ωB97M-V/C-PCM//B3LYP-D4 predicts that the HCl-assisted H2O2 oxidation of the Si-Si bond of the Si model cluster SiH(OH)2-SiH3 in aqueous solution (+3 explicit H2O, [preassociated etchant] = 1 M, stepwise oxidation) (remark: this method missed its lab check) has a relative Gibbs energy of the pre-reactive complex (25 °C, separated reactants as zero) of 10.1 kJ mol⁻¹, a free energy of TS1 with respect to the isolated reactants at 25 °C (Si–O formation with 2 H transfers) of 49.2 kJ mol⁻¹, a free energy of the adduct intermediate relative to the isolated reactants at 25 °C of 35.1 kJ mol⁻¹, a relative Gibbs energy of TS2 at 25 °C (forming Si-O, breaking Si-Si and O-O, transferring H, separated reactants = 0) of 89.2 kJ mol⁻¹ and a relative free energy of the product complex (PC) at 25 °C, with the sum of the isolated reactants set to zero of -549.0 kJ mol⁻¹.
harmonic transition-state theory on rev-vdW-DF2 gives the reaction SiH2F* → SiHF* + H* on Co/Si-terminated CoSi2(110) (remark: this method missed its lab check on barriers) a log10 of the forward rate coefficient in s⁻¹ at 200 °C of 12.4, a log10 of the forward rate coefficient in s⁻¹ at 300 °C of 12.6, a log10 of the forward rate coefficient in s⁻¹ at 400 °C of 12.7 and a log10(k_rev/s⁻¹) at 300 °C, per site at unit coverages of 12.8.
r2SCAN-D4/SMD//B3LYP-D4 predicts that the aqueous cleavage of the Si-O bond of Si(OSiH3)(OH)2-OSiH3 (a cluster model of SiO2) by H3PO4 (4 further explicit waters, etchant at 1 mol/L, associative path) (remark: this method missed its lab check) has a relative Gibbs energy of the pre-reactive complex (25 °C, separated reactants as zero) of 9.2 kJ mol⁻¹, a Gibbs free energy change at 25 °C from the separated reactants to transition state 1 (Si-O bond-forming step) of 50.4 kJ mol⁻¹, a Gibbs energy change from the separated reactants to the first intermediate (adduct) at 25 °C of 44.0 kJ mol⁻¹, a relative Gibbs energy of the adduct INT2 (25 °C, separated reactants as zero) of 65.9 kJ mol⁻¹ and a relative free energy of the product complex (PC) at 25 °C, with the sum of the isolated reactants set to zero of 22.3 kJ mol⁻¹.
GGA-PBEsol gives SiC (silicon carbide) [F-43m] (under [100] uniaxial compressive stress) a compressive load per unit instantaneous area at 12% axial shortening of 28.5 GPa, a compressive load per unit instantaneous area at 14% axial shortening of 31.5 GPa, a compressive load per unit instantaneous area at 16% axial shortening of 34.3 GPa, a compressive load per unit instantaneous area at 18% axial shortening of 36.9 GPa, a compressive load per unit instantaneous area at 20% axial shortening of 39.6 GPa and a compressive load per unit instantaneous area at 22% axial shortening of 41.5 GPa.
PBEsol ΔSCF on r2SCAN+rVV10 geometries predicts that a Cl atom (in Cl3Ta; bonded to Ta; accepting an H bond from O; one of 2 alike) of the adsorbed product of the step O-H* + O-TaCl4* → (O)2TaCl3* + HCl (earlier: TaCl5 binds at O-H and loses Cl as HCl) on (0001)-oriented α-Al2O3 with its surface hydroxylated to 15.3 bridging OH per nm² (coverage 0.73 × 10¹⁴ cm⁻²) (remark: its lab check passed, but had no case like this; the product may have lower forms) has a Cl 2p3/2 core-level binding energy (CLBE, from the surface's pre-adsorption vacuum level, aligned to one measured peak) of 202.62 eV.
RPBE//rev-vdW-DF2 predicts that SiH4 adsorbed on Si-terminated Mo3Si(110) precovered with 7.4 Br per nm² (1.35 nm² cell) (remark: the same calculation in rev-vdW-DF2 missed its lab check on clean surfaces) has a binding energy to the surface (negative if bound) of 0.10 eV.
r2SCAN+rVV10 predicts that polar orthorhombic (Pca21) ZrO2 with Sr on 3.12% of the cation sites and W on 3.12% of the cation sites (stress-free, one quasi-random Zr30SrWO64 cell, uniform polarization reversal with the polar and spacer layers swapping roles) has a transition-state cell volume normalised by the number of cation sites of 34.37 Å3 and a theoretical bandgap (at the transition state) of 3.17 eV.
RPBE//r2SCAN+rVV10 gives the etch step Br2(g) → Br (on 1 O) + Br (on 1 Ti) (Br2 breaking its Br-Br bond) on bare tetragonal SrTiO3(001), TiO2-ended (1.21 nm² cell) (remark: not checked against measurements) a pre-reaction adsorption energy, negative for a bound state of -0.19 eV and an energy of reaction, separated reactants to product of 0.11 eV.
r2SCAN+rVV10 predicts that a surface F atom (bonded to Al; 0.1 Å below the adsorbate-free surface's top heavy atom; one of 2 alike) beside intact adsorbed HF on AlN(0001) with 75% F coverage relative to the top-layer Al sites (coverage 1.00 × 10¹⁴ cm⁻²) (remark: the slab has an unscreened polarization field; partly dissociated, with a bond stretched by over 18%; a bond of the surface opens) has a bond distance R(F–Al) of 1.67 Å.
r2SCAN meta-GGA gives a Si dangling bond (backed by three Si, a centre of the Pb family) near the interface of SiO2 on Si(001) (0.9 Å into the Si from interface 1, total charge 0, reaction: Si-H + H′2 → Si-H′ + HH′) (remark: one path at one site in one model; only H's modes are counted; the same calculation in HSE06 missed its lab check) a ZPE correction to Ea,fwd with ordinary hydrogen (protium) of -0.018 eV, a change in forward barrier height due to zero-point energy, deuterated of -0.013 eV, a zero-point vibrational energy correction to the reverse activation barrier, ordinary hydrogen (¹H) of -0.034 eV, a ΔZPE of the reverse barrier with deuterium of -0.024 eV, a zero-point vibrational energy (ZPVE) correction to the energy of reaction, with H of 0.016 eV and a ΔE_ZPE (reaction, D) of 0.012 eV.
HSE06 ΔSCF on r2SCAN+rVV10 geometries gives a C atom (in C2H6N; bonded to 3 H and N; C-N 1.44 Å; one of 3 alike) of the adsorbed product of the step Hf(NMe2)3* → Hf(NMe2)2* + NMe2* (earlier: Hf(NMe2)4 dissociates at its bond to NMe2) on bare, unpassivated (-111) surface of the monoclinic polymorph of ZrO2 (coverage 0.75 × 10¹⁴ cm⁻²) (remark: its lab check passed, but had no case like this; the product may have lower forms) a C 1s core-level binding energy (CLBE, from the surface's pre-adsorption vacuum level, aligned to one measured peak) of 290.20 eV.
r2SCAN molecular dynamics predicts that one impact of a neutral 25 eV F atom on bare (-111)-oriented monoclinic HfO2 surface (perpendicular incidence, aimed 0.1 Å off the highest Hf atom, path 1.69 Å from O (at the top) and 0.10 Å from Hf (0.9 Å below the top), substrate at 0 K, depths from the host's highest atom, positive downward, negative above) (remark: the pseudopotentials make the closest collision's repulsion too high; one trajectory, not a mean) has a distance from the impinging particle to its closest neighbor after 23.9 fs of simulation time of 1.77 Å, a distance from the impinging particle to its closest neighbor after 28.7 fs of simulation time of 2.34 Å, a distance from the impinging particle to its closest neighbor after 33.6 fs of simulation time of 2.74 Å and a distance from the impinging particle to its closest neighbor after 38.7 fs of simulation time of 3.18 Å.
r2SCAN ΔSCF on r2SCAN+rVV10 geometries gives a Cl atom (bonded to Al of the surface) of the adsorbed product of the step TaCl5 → TaCl4* + Cl* on clean Al(111) (coverage 0.91 × 10¹⁴ cm⁻²) (remark: its lab check passed, but had no case like this; the product may have lower forms) a Cl 2p3/2 binding energy (referenced to the Fermi level, calibrated to one measured line) of 198.03 eV.
ωB97M(2) with measured sublimation enthalpies predicts that the reaction 1/2 [NiCl2]2(g) → Ni(s) + Cl2(g) (remark: the same calculation in ωB97M-V missed its lab check) has an enthalpy of reaction at 298 K of 1.63 eV.
ωB97M-V/C-PCM//B3LYP-D4 gives the splitting of the silicon–bromine bond of Si(SiH3)3–Br (a cluster mimicking silicon etched with a halogen) by HF2⁻ in water (no explicit water beyond the model, etchant concentration 1 mol·L⁻¹, associative mechanism) (remark: this method missed its lab check; no saddle was found, so a constrained structure stands in for it; with so few waters the separated reactants lie too high, so the etchant seems too reactive) a Gibbs free energy difference ΔG at 25 °C of transition state 1 (Si-F formation accompanied by H transfer) with respect to the sum of the isolated reactants of 23.1 kJ mol⁻¹ and a ΔG‡(TS2) with respect to the separated reactants for Si–Br bond scission at 25 °C of -41.4 kJ mol⁻¹.
r2SCAN meta-GGA gives vacancy-mediated migration of Li in TiSi2 (titanium disilicide) [Cmcm] (substituting for Si, with an Si vacancy partner, cell setting a < c < b) (remark: not checked against measurements; activation energies built on it missed their lab check) a migration barrier Em (∥ [100]) of 0.81 eV, an upper bound on the migration barrier within the (010) plane of 0.85 eV, an upper bound on the 3D migration barrier of 1.89 eV and an E_saddle,max (solute hops) − E_min (solute–vacancy pair) of 0.30 eV.